DFT results

[r2SCAN meta-GGA] TiRu3O8 [Immm]: ħω_p = 1.99 eV, square root of the mean-square Fermi velocity = 2.82 ×10⁵ m/s, figure of merit ρ0λ = 37.6 ×10⁻¹⁶ Ω m², lowest plasma frequency ωp = 1.38 eV, ħω_p (max) = 2.58 eV, ρ × λ (best axis) = 25.9 ×10⁻¹⁶ Ω m²
[r2SCAN meta-GGA] Sr8InSn2 [C2/m]: ħω_p = 1.53 eV, square root of the mean-square Fermi velocity = 3.15 ×10⁵ m/s, figure of merit ρ0λ = 72.9 ×10⁻¹⁶ Ω m², lowest plasma frequency ωp = 1.06 eV, ħω_p (max) = 1.76 eV, ρ × λ (best axis) = 59.2 ×10⁻¹⁶ Ω m²
[r2SCAN meta-GGA] La3Sc2Sn3 [P63/mcm]: ħω_p = 1.61 eV, square root of the mean-square Fermi velocity = 2.32 ×10⁵ m/s, figure of merit ρ0λ = 49.3 ×10⁻¹⁶ Ω m², lowest plasma frequency ωp = 1.43 eV, ħω_p (max) = 1.91 eV, ρ × λ (best axis) = 38.3 ×10⁻¹⁶ Ω m²
[r2SCAN meta-GGA] V2Ru3Zn [P4/mmm]: ħω_p = 3.42 eV, square root of the mean-square Fermi velocity = 3.24 ×10⁵ m/s, figure of merit ρ0λ = 17.9 ×10⁻¹⁶ Ω m², lowest plasma frequency ωp = 1.27 eV, ħω_p (max) = 4.09 eV, ρ × λ (best axis) = 12.5 ×10⁻¹⁶ Ω m²
[r2SCAN meta-GGA] Hf2GeSi [Amm2]: ħω_p = 3.49 eV, square root of the mean-square Fermi velocity = 6.16 ×10⁵ m/s, figure of merit ρ0λ = 26.2 ×10⁻¹⁶ Ω m², lowest plasma frequency ωp = 3.31 eV, ħω_p (max) = 3.77 eV, ρ × λ (best axis) = 24.3 ×10⁻¹⁶ Ω m²
[r2SCAN meta-GGA] Mn3Zn2N [P4132]: ħω_p = 1.58 eV, square root of the mean-square Fermi velocity = 1.63 ×10⁵ m/s, figure of merit ρ0λ = 36.0 ×10⁻¹⁶ Ω m²
[r2SCAN meta-GGA] Zr8Co2Ni [C2/m]: ħω_p = 1.93 eV, square root of the mean-square Fermi velocity = 1.92 ×10⁵ m/s, figure of merit ρ0λ = 27.6 ×10⁻¹⁶ Ω m², lowest plasma frequency ωp = 1.67 eV, ħω_p (max) = 2.09 eV, ρ × λ (best axis) = 24.3 ×10⁻¹⁶ Ω m²
[r2SCAN meta-GGA] Th6Mn23 [Fm-3m]: ħω_p = 2.06 eV, square root of the mean-square Fermi velocity = 2.31 ×10⁵ m/s, figure of merit ρ0λ = 29.4 ×10⁻¹⁶ Ω m², spin polarization P of the electric current = 6 %